When interstitial H near the interface of amorphous Al2O3 on SnO(001) (5.3 Å into the SnO from interface 2, bonded to 1 O at charge +1, bonded to 2 Sn at charge -1) is calculated with HISS (remark: one site in one model; shallow levels aren't counted), the stable charge across the gap of SnO is 1 e.